Calculated properties

At the r²SCAN level, manganese(II) hexacyanoosmate(II) in P-31m shows a ρ of 3.56 g cm⁻³, a decomposition energy (negative if stable) of 130 meV per atom and a cohesive energy per atom of 5.97 eV per atom.
According to r²SCAN, KPbNbTcO6 in P4mm has a ρ of 6.95 g cm⁻³, a decomposition energy (negative if stable) of -8 meV per atom and a cohesive energy per atom of 5.49 eV per atom.
According to r2SCAN+rVV10, Cs2CdIBr3 in P21/m has a net spin moment of 0.0 μB/atom.
According to r²SCAN, UCr2Si2C in P4/mmm has a V/N of 14 Å^3/atom.